Calculated properties

HfB₁₂(111) grown on BaAgP(0001) by r2SCAN+rVV10 (remark: this method failed a lab check: work of separation) -> work of separation 1.14 J/m²
Imm2 Cu2SnTe3(010) on I41/amd Mo2N(101) by r2SCAN+rVV10 -> work of separation 2.30 J/m², contact potential 0.63 eV
NbAs(001) grown on PbSe(100) by r2SCAN+rVV10 (remark: this method failed a lab check: work of separation) -> work of separation 0.63 J/m²
Cu3Au(111) on LiTaO3(11−20) (lithium niobate structure) by r2SCAN+rVV10 (remark: this method failed a lab check: a work of adhesion's change between two substrates) -> work of separation 0.81 J/m², work of adhesion (at most twice the metal's surface energy) 0.81 J/m², contact angle 120 degrees
Ba₂Bi₂O₅(100) grown on BeSe(111)A by r2SCAN+rVV10 -> work of separation 0.96 J/m², shortest distance across 1.52 Å, interface dipole -1.36 eV
Ni₃Sn₄(100) grown on LaMg₃(100) by r2SCAN+rVV10 (remark: the work of separation and contact potential missed their lab checks) -> work of separation 2.38 J/m², contact potential 1.23 eV
Cu₃VS₄(100) grown on c-BN(110) by r2SCAN+rVV10 -> work of separation 0.50 J/m²
Ni(001) on LaScO3(010) (orthorhombic perovskite structure) by r2SCAN+rVV10 (remark: this method failed a lab check: a work of adhesion's change between two substrates) -> work of separation 1.33 J/m², work of adhesion (at most twice the metal's surface energy) 1.33 J/m², contact angle 123 degrees
Zr(0001) on HfC(110) (rock salt structure) by r2SCAN+rVV10 -> work of separation 4.77 J/m², work of adhesion (at most twice the metal's surface energy) 3.90 J/m², contact angle 0 degrees
Pbcn Mo2C(010) on P-4m2 AlInAs2(100) [zincblende (110)] by r2SCAN+rVV10 (remark: this method failed a lab check: work of separation) -> work of separation 2.37 J/m²
I41md TaP(001) on P42/mmc PtS(101) by r2SCAN+rVV10 (remark: this method failed a lab check: work of separation) -> work of separation 1.86 J/m²
W(110) on LiGaO2(100) (β-NaFeO2 structure) by r2SCAN+rVV10 (remark: this method failed a lab check: a work of adhesion's change between two substrates) -> work of separation 1.89 J/m², work of adhesion (at most twice the metal's surface energy) 1.89 J/m², contact angle 121 degrees
trigonal GeO₂(101̄1) grown on B(112̄0) by r2SCAN+rVV10 -> work of separation 2.58 J/m², interface dipole 0.25 eV
ThNi₂(0001) grown on ScTaO₄(010) by r2SCAN+rVV10 (remark: this method failed a lab check: work of separation) -> work of separation 1.15 J/m²
InGaO₃(0001) grown on Si(111) by r2SCAN+rVV10 -> work of separation 2.06 J/m², interface dipole -0.14 eV
CuAlSe₂(101) grown on MgGeP₂(101), coincidence cell 2 by r2SCAN+rVV10 -> work of separation 0.78 J/m², interface dipole 0.63 eV